## B2 RuAl
r²SCAN+D4 results
bulk modulus: 227 GPa
experiment: bulk modulus 208 GPa